Computed values

crystal, symmetry, method, formation energy [eV per atom]
rhombohedral P1 S2 Zr2, R-3m, r2SCAN+rVV10, -1.68
orthorhombic Ba1 Ga4 Ir1, Pmma, r²SCAN, -0.52
tetragonal Al3 Cu1, P4/mmm, r²SCAN, -0.09
orthorhombic Al2 Pb1 S2 Se2, Cccm, HSEsol, -0.99